DFT results

Ti(N(CH$_3$)$_2$)2Cl$_2$ + AlH$_2$ → Ti(N(CH$_3$)$_2$)2Cl + AlH$_2$Cl (all species adsorbed on Al$_3$Ti(110), Al termination) by RPBE//rev-vdW-DF2 (remark: this method puts whole depositions too far uphill) → reaction energy for separately adsorbed reactants and products -0.49 eV
O vacancy in a stack of amorphous Al$_2$O$_3$ sandwiched between W(110) electrodes, with an excess of 6.2 O per nm², 7.9 Å from the electrode's outer plane at interface 2, in the amorphous Al2O3, at a site bonded to 3 Al, 8.8×10¹³ per cm² by hybrid DFT (HSE06) (remark: one site in one model; includes a wider rearrangement of the stack; a lone defect's would differ; not checked against measurements) → E$_f$ at the electrode's E$_F$ (O$_2$ molecule reference) 5.57 eV, oxygen scavenging energy of this site, with the O ending as an interstitial in the electrode interior (negative = favorable) 6.33 eV, energy to move O from this site to the nearer interface (negative if favorable) 1.68 eV
P21/c HfO$_2$ co-doped with 3.12% Nb on the cation sublattice and 1.56% N on the anion sublattice, stress-free, one quasi-random Hf31NbO63N cell by hybrid DFT (HSE06) (remark: not checked against measurements) → average ion-clamped dielectric constant ε$_∞$ 4.36
amorphous In-Ga-Zn oxide (In:Ga:Zn = 5:1:3), Zn atom (bonded to 5 O; to 4 O without the defect; 2.63 Å from the defect) at interstitial H (charge -1; as a hydroxyl; nearest metals Zn at 2.5 Å, Zn at 2.6 Å, Zn at 2.6 Å, In at 2.9 Å and In at 2.9 Å) by LAK on r2SCAN geometries (remark: such values missed their lab check; a learned potential made the glass; metals trap two of the electrons, and in HSE06 such forms are almost never as stable as charge +1; includes a lasting rearrangement of the glass; the sign means little, as η is near 1) → ⁶⁷Zn C_Q 8.0 MHz